| Formula | Case | Method | Remark | Result |
|---|---|---|---|---|
| the reaction Ti(N(CH3)2)2(NH2)(Cp)* → Ti(N(CH3)2)(NH2)(Cp)* + N(CH3)2* on N/Ti-terminated TiN(100) | - | RPBE//rev-vdW-DF2 | the barrier may be too low, as DFT didn't follow the whole path | barrier height from the adsorbed reactant to the transition state 0.38 eV |
| dissociation of adsorbed SiHF into adsorbed SiH and F on W(110) | - | harmonic transition-state theory on r2SCAN+rVV10//rev-vdW-DF2 | the same calculation in rev-vdW-DF2 missed its lab check on barriers | log10 of the forward rate constant in s⁻¹ at 200 °C 2.4; log10 of the forward rate constant in s⁻¹ at 300 °C 4.2; log10 of the forward rate constant in s⁻¹ at 400 °C 5.4; log10(k_rev/s⁻¹) at 300 °C, per site at unit coverages 6.1 |
| gas-phase dissociation Hf(NMe2)(OMe) → Hf(OMe) + NMe2 | - | B2GP-PLYP-D3(BJ)//ωB97X-D3(BJ) | not checked against measurements | 0 K bond dissociation energy 3.99 eV |
| gaseous NbH2⁺ | quintet, rearranged, cation of: niobium dihydride | ωB97X-D3(BJ) | - | zero-point energy 0.359 eV |
| Ru(cyclo[C(CHCH3)CHCHCHCH])(EtCp) adsorbed on Ru/Si-terminated CsCl-type RuSi(110) | - | r2SCAN+rVV10//rev-vdW-DF2 | the same calculation in rev-vdW-DF2 missed its lab check | E_form (ref. Ru(s), CH4(g), H2(g)) 15.33 eV |
| CH2NH on Si-terminated NbSi2(10-12) | - | detailed balance with unit sticking on RPBE//rev-vdW-DF2 | the same calculation in rev-vdW-DF2 missed its lab check on binding energies | common logarithm of the desorption rate coefficient k_des in s⁻¹ at 200 °C 6.7; common logarithm of the desorption rate coefficient k_des in s⁻¹ at 300 °C 8.6; common logarithm of the desorption rate coefficient k_des in s⁻¹ at 400 °C 10.0 |
| an isolated pair of neutral Cr and Hg atoms | lowest electronic state found, spin-unrestricted | scalar-relativistic r2SCAN | - | twice the total spin projection (2S_z) at 2.2 Å 6; twice the total spin projection (2S_z) at 2.4 Å 6; twice the total spin projection (2S_z) at 2.6 Å 6 |
| the reaction Al(CH2CHCH2)(CH3)* → Al(CH3)* + CH2CHCH2* on Al/Rh-terminated RhAl(110) | - | harmonic transition-state theory on optB88-vdW//rev-vdW-DF2 | the same calculation in rev-vdW-DF2 missed its lab check on barriers | log10 of the forward rate constant in s⁻¹ at 200 °C 11.3; log10 of the forward rate constant in s⁻¹ at 300 °C 11.5; log10 of the forward rate constant in s⁻¹ at 400 °C 11.7; log10(k_rev/s⁻¹) at 300 °C, per site at unit coverages 6.9 |